Simulation summary

Within Eliashberg theory (on r²SCAN's linear response, with PBEsol's spin-orbit correction), Ta3Nb2B6 [Cmmm] is found to have a γ (r2SCAN, with SOC correction if any) of 8.19 mJ/(mol K²), a T_c (anisotropic Eliashberg, r2SCAN, any SOC correction included) of 0.0 K, a λ_e-ph of 0.33, an isotropic Eliashberg T_c of 0.0 K, a λ⟨ω²⟩ (r2SCAN, with any SOC correction) of 656 meV² and a logarithmic moment ω_log of the Eliashberg spectral function at the r2SCAN level, after any spin-orbit correction of 32.2 meV. Within r²SCAN with the coupling to phonons, Ti2Rh3 [No. 139] is found to have a γ (r2SCAN, with SOC correction if any) of 15.21 mJ/(mol K²). TiSnSi [C2/c] was studied in Eliashberg theory (on r²SCAN's linear response, with PBEsol's spin-orbit correction), where its γ (r2SCAN, with SOC correction if any) equals 3.77 mJ/(mol K²), its T_c (anisotropic Eliashberg, r2SCAN, any SOC correction included) equals 0.3 K, its λ_e-ph equals 0.40, its isotropic Eliashberg T_c equals 0.2 K, its r2SCAN London penetration depth λ_L in the clean limit, including any SOC correction equals 51 nm and its ξ_clean (r²SCAN, incl. spin-orbit coupling correction, if any) equals 2477 nm. Within r²SCAN with the coupling to phonons, Ba2Zn3In5 [No. 72] is found to have a γ (r2SCAN, with SOC correction if any) of 13.71 mJ/(mol K²). Zr3AlO [No. 63] was studied in r²SCAN with the coupling to phonons, where its γ (r2SCAN, with SOC correction if any) equals 7.93 mJ/(mol K²). Y2Ni2Ga [Immm] was studied in r²SCAN with the coupling to phonons, where its γ (r2SCAN, with SOC correction if any) equals 9.14 mJ/(mol K²). Within r²SCAN with the coupling to phonons, Ti2CN [No. 123] is found to have a γ (r2SCAN, with SOC correction if any) of 4.38 mJ/(mol K²). Within Eliashberg theory (on r²SCAN's linear response, with PBEsol's spin-orbit correction), HfTa2N [No. 129] is found to have a γ (r2SCAN, with SOC correction if any) of 8.59 mJ/(mol K²), a T_c (anisotropic Eliashberg, r2SCAN, any SOC correction included) of 2.7 K, a λ_e-ph of 0.596, a superconducting critical temperature T_c (isotropic Migdal–Eliashberg, r2SCAN, with any spin–orbit coupling correction) of 2.3 K, a r2SCAN pairing gap variation over the Fermi surface, with spin-orbit correction if any of 63 % and a r2SCAN London penetration depth λ_L in the clean limit, including any SOC correction of 56 nm. Within Eliashberg theory (on r²SCAN's linear response, with PBEsol's spin-orbit correction), ScPtIn [P-62m] is found to have a γ (r2SCAN, with SOC correction if any) of 8.54 mJ/(mol K²), a T_c (anisotropic Eliashberg, r2SCAN, any SOC correction included) of 2.8 K, a λ_e-ph of 0.64, an isotropic Eliashberg T_c of 2.2 K, a r2SCAN pairing gap variation over the Fermi surface, with spin-orbit correction if any of 71 % and an intrinsic London penetration depth of 75 nm. Within Eliashberg theory (on r²SCAN's linear response, with PBEsol's spin-orbit correction), NiHf2N2 [No. 139] is found to have a γ (r2SCAN, with SOC correction if any) of 5.09 mJ/(mol K²), a T_c (anisotropic Eliashberg, r2SCAN, any SOC correction included) of 0.3 K, a λ_e-ph of 0.34, a superconducting critical temperature T_c (isotropic Migdal–Eliashberg, r2SCAN, with any spin–orbit coupling correction) of 0.0 K, a λ⟨ω²⟩ (r2SCAN, with any SOC correction) of 393 meV² and an ω_ln of 21.2 meV. Ta3Te2 [No. 139] was studied in Eliashberg theory (on r²SCAN's linear response, with PBEsol's spin-orbit correction), where its γ (r2SCAN, with SOC correction if any) equals 9.43 mJ/(mol K²), its T_c (anisotropic Eliashberg, r2SCAN, any SOC correction included) equals 1.8 K, its r2SCAN e-ph coupling parameter λ (incl. SOC correction, if any) equals 0.55, its superconducting critical temperature T_c (isotropic Migdal–Eliashberg, r2SCAN, with any spin–orbit coupling correction) equals 1.4 K, its r2SCAN London penetration depth λ_L in the clean limit, including any SOC correction equals 63 nm and its ξ_clean (r²SCAN, incl. spin-orbit coupling correction, if any) equals 318 nm. Sr2Cu2In [No. 71] was studied in r²SCAN with the coupling to phonons, where its γ (r2SCAN, with SOC correction if any) equals 7.68 mJ/(mol K²). La3ZrO [No. 221] was studied in r²SCAN with the coupling to phonons, where its γ (r2SCAN, with SOC correction if any) equals 20.21 mJ/(mol K²). BaMg10Ag2 [No. 69] was studied in r²SCAN with the coupling to phonons, where its γ (r2SCAN, with SOC correction if any) equals 22.75 mJ/(mol K²). Tb2Mg3Ni2 [Cmmm] was studied in r²SCAN with the coupling to phonons, where its γ (r2SCAN, with SOC correction if any) equals 14.33 mJ/(mol K²). Y4ZrN5 [No. 139] was studied in r²SCAN with the coupling to phonons, where its γ (r2SCAN, with SOC correction if any) equals 4.71 mJ/(mol K²). Within r²SCAN with the coupling to phonons, Pr12MgNi6 [No. 204] is found to have a γ (r2SCAN, with SOC correction if any) of 59.14 mJ/(mol K²). TaRu3 [No. 221] was studied in Eliashberg theory (on r²SCAN's linear response, with PBEsol's spin-orbit correction), where its γ (r2SCAN, with SOC correction if any) equals 16.30 mJ/(mol K²), its T_c (anisotropic Eliashberg, r2SCAN, any SOC correction included) equals 6.8 K, its r2SCAN e-ph coupling parameter λ (incl. SOC correction, if any) equals 0.77, its superconducting critical temperature T_c (isotropic Migdal–Eliashberg, r2SCAN, with any spin–orbit coupling correction) equals 6.4 K, its r2SCAN pairing gap variation over the Fermi surface, with spin-orbit correction if any equals 56 % and its r2SCAN London penetration depth λ_L in the clean limit, including any SOC correction equals 34 nm. Within Eliashberg theory (on r²SCAN's linear response, with PBEsol's spin-orbit correction), B19 WIr is found to have a γ (r2SCAN, with SOC correction if any) of 4.13 mJ/(mol K²), a T_c (anisotropic Eliashberg, r2SCAN, any SOC correction included) of 1.5 K, a r2SCAN e-ph coupling parameter λ (incl. SOC correction, if any) of 0.48, a superconducting critical temperature T_c (isotropic Migdal–Eliashberg, r2SCAN, with any spin–orbit coupling correction) of 1.1 K, a r2SCAN London penetration depth λ_L in the clean limit, including any SOC correction of 40 nm and a ξ_clean (r²SCAN, incl. spin-orbit coupling correction, if any) of 504 nm. Within r²SCAN with the coupling to phonons, YMg2In3 [P4/mmm] (spin-orbit: if heavy) is found to have a γ (r2SCAN, with SOC correction if any) of 8.07 mJ/(mol K²). Within Eliashberg theory (on r²SCAN's linear response, with PBEsol's spin-orbit correction), TaBSe [No. 166] is found to have a γ (r2SCAN, with SOC correction if any) of 1.47 mJ/(mol K²), a T_c (anisotropic Eliashberg, r2SCAN, any SOC correction included) of 0.0 K, a λ_e-ph of 0.27, an isotropic Eliashberg T_c of 0.0 K, a λ⟨ω²⟩ (r2SCAN, with any SOC correction) of 416 meV² and a logarithmic moment ω_log of the Eliashberg spectral function at the r2SCAN level, after any spin-orbit correction of 24.2 meV. Within r²SCAN with the coupling to phonons, Nb3Mo2Ru [No. 65] is found to have a γ (r2SCAN, with SOC correction if any) of 12.15 mJ/(mol K²). ZrTa2Al4 [I4/mmm] was studied in Eliashberg theory (on r²SCAN's linear response, with PBEsol's spin-orbit correction), where its γ (r2SCAN, with SOC correction if any) equals 3.25 mJ/(mol K²), its T_c (anisotropic Eliashberg, r2SCAN, any SOC correction included) equals 0.0 K, its λ_e-ph equals 0.14, its isotropic Eliashberg T_c equals 0.0 K, its λ⟨ω²⟩ (r2SCAN, with any SOC correction) equals 74 meV² and its logarithmic moment ω_log of the Eliashberg spectral function at the r2SCAN level, after any spin-orbit correction equals 18.6 meV. Within r²SCAN with the coupling to phonons, Sc2TiN3 [No. 139] is found to have a γ (r2SCAN, with SOC correction if any) of 4.55 mJ/(mol K²). Sc4GeS3 [I4/mmm] was studied in r²SCAN with the coupling to phonons, where its γ (r2SCAN, with SOC correction if any) equals 9.09 mJ/(mol K²). Within r²SCAN with the coupling to phonons, Zr3GeN [No. 63] is found to have a γ (r2SCAN, with SOC correction if any) of 7.19 mJ/(mol K²). Ho5ZnSe4 [No. 87] was studied in r²SCAN with the coupling to phonons, where its γ (r2SCAN, with SOC correction if any) equals 9.63 mJ/(mol K²). Within r²SCAN with the coupling to phonons, SrNi4Cu8 [I4/mmm] is found to have a γ (r2SCAN, with SOC correction if any) of 18.71 mJ/(mol K²). Within Eliashberg theory (on r²SCAN's linear response, with PBEsol's spin-orbit correction), La3SnO [No. 221] is found to have a γ (r2SCAN, with SOC correction if any) of 18.81 mJ/(mol K²), a T_c (anisotropic Eliashberg, r2SCAN, any SOC correction included) of 4.5 K, a λ_e-ph of 0.78, an isotropic Eliashberg T_c of 4.3 K, a r2SCAN pairing gap variation over the Fermi surface, with spin-orbit correction if any of 28 % and an intrinsic London penetration depth of 56 nm. Within Eliashberg theory (on r²SCAN's linear response, with PBEsol's spin-orbit correction), Th5Ge4Se [No. 71] is found to have a γ (r2SCAN, with SOC correction if any) of 12.74 mJ/(mol K²), a T_c (anisotropic Eliashberg, r2SCAN, any SOC correction included) of 0.0 K, a λ_e-ph of 0.27, an isotropic Eliashberg T_c of 0.0 K, a λ⟨ω²⟩ (r2SCAN, with any SOC correction) of 68 meV² and a logarithmic moment ω_log of the Eliashberg spectral function at the r2SCAN level, after any spin-orbit correction of 13.9 meV. antiperovskite La3SnN was studied in Eliashberg theory (on r²SCAN's linear response, with PBEsol's spin-orbit correction), where its γ (r2SCAN, with SOC correction if any) equals 11.89 mJ/(mol K²), its T_c (anisotropic Eliashberg, r2SCAN, any SOC correction included) equals 1.9 K, its λ_e-ph equals 0.60, its isotropic Eliashberg T_c equals 1.9 K, its r2SCAN pairing gap variation over the Fermi surface, with spin-orbit correction if any equals 37 % and its r2SCAN London penetration depth λ_L in the clean limit, including any SOC correction equals 61 nm. DyRu2Si2 [No. 139] was studied in r²SCAN with the coupling to phonons, where its γ (r2SCAN, with SOC correction if any) equals 6.21 mJ/(mol K²).